Computed values

monoclinic HfO2, Zr_Hf–Cu_i center, charge 0, spin 1/2, about C1 symmetry, nucleus: Hf with 7 O at 2.07 to 2.27 Å and 1 Cu at 2.72 Å, 3.39 Å from the atom with the most spin
functional: PBEsol on HSE06 geometries
remark: hardly checked against measurements for such a metal; this charge is never the stable one; the isotropic part lacks core polarization
¹⁷⁷Hf isotropic hyperfine parameter a_iso: -5.01 MHz
¹⁷⁷Hf dipolar HFC A_dip (A∥ = A_iso + 2A_dip): 2.54 MHz

wurtzite GaN (P63mc), P on N's site next to interstitial F, net spin 0 μB at charge +1 and 1 μB at charge 0
functional: DD-r2SCAN
remark: one charge is never the lowest (negative U); such values missed their lab check
vertical electron photoionization energy of the defect in charge state 0: 3.44 eV
vertical PL energy, valence band hole captured by the defect at q = 0: 0.25 eV

α-cristobalite SiO2(101) slab with single (Q3) silanols at a coverage of 4.9 nm⁻², C atom (in C2H6GaN; bonded to 3 H and N; one of 2 alike) of the adsorbed product of the step O-Ga(NMe2)2* + H → O-Ga(NMe2)* + HNMe2 (earlier: Ga(NMe2)3 monomer binds at O-H and loses NMe2 as HNMe2), coverage 0.61 per nm²
functional: r2SCAN ΔSCF on r2SCAN+rVV10 geometries
remark: its lab check passed, but had no case like this; the product may have lower forms
C 1s binding energy (referenced to the vacuum level of the adsorbate-free surface, calibrated to one measured line): 291.23 eV

free-standing single-layer hexagonal BN, recoil ejection of N from the surface, kick 25° from the outward normal at a random open azimuth to the N atom, which has 3 N-B bonds to the surface and is outermost, 4.06 nm² cell at 0 K, one trajectory after a recoil of 20.71 eV
functional: r2SCAN molecular dynamics
displacement of N along the outward surface normal after 3.8 fs: 0.57 angstrom
displacement of N along the outward surface normal after 7.41 fs: 1.08 angstrom
displacement of N along the outward surface normal after 10.92 fs: 1.51 angstrom
displacement of N along the outward surface normal after 16.1 fs: 2.02 angstrom
displacement of N along the outward surface normal after 22.26 fs: 2.53 angstrom
displacement of N along the outward surface normal after 29.6 fs: 3.02 angstrom

amorphous In-Ga-Zn oxide (In:Ga:Zn = 1:4:1), O atom (bonded to 1 In and 2 Ga; 3.26 Å from the defect) at interstitial H (charge -1; as a hydroxyl; nearest metals Ga at 2.5 Å, Ga at 2.6 Å, In at 2.8 Å, Ga at 2.8 Å and Ga at 3.6 Å)
functional: r2SCAN
remark: such values missed their lab check; a learned potential made the glass; metals trap two of the electrons, and in HSE06 such forms are almost never as stable as charge +1
¹⁷O quadrupolar coupling constant C_Q: 5.28 MHz
asymmetry parameter η of the electric field gradient tensor: 0.52

Ga2O3 in the amorphous phase, O atom (bonded to 3 Ga; 3.38 Å from the defect) at an O vacancy holding one H (charge -1; as H on metal; the missing O was bonded to 3 Ga; nearest metals Ga at 1.7 Å, Ga at 1.7 Å, Ga at 2.0 Å, Ga at 3.3 Å and Ga at 3.3 Å)
functional: HSE06 on r2SCAN geometries
remark: such values missed their lab check; a learned potential made the glass; metals trap two of the electrons
¹⁷O quadrupolar coupling constant C_Q: 6.36 MHz

a-In-Zn-O (cation ratio In:Zn = 5:1), O atom (bonded to 4 In; 3.60 Å from the defect) at an O vacancy (charge +2; the missing O was bonded to 2 In and 1 Zn; nearest metals Zn at 2.3 Å, In at 2.5 Å, In at 2.9 Å, Zn at 3.2 Å and In at 3.2 Å)
functional: LAK on r2SCAN geometries
remark: such values missed their lab check; a learned potential made the glass
¹⁷O quadrupolar coupling constant C_Q: 3.18 MHz

clean Al(111) surface, O atom (in C12H10Co2O6; bonded to C, and to 2 Al of the surface; one of 2 alike) of reacted dicobalt hexacarbonyl tert-butylacetylene (rearranged), coverage 0.91 per nm²
functional: PBEsol ΔSCF on r2SCAN+rVV10 geometries
remark: not checked against measurements; other products may be lower
ΔE_B(O 1s) + Φ(adsorbate-free surface), relative to gaseous Co2(CO)6(HC≡CtBu), O bonded to C: -3.06 eV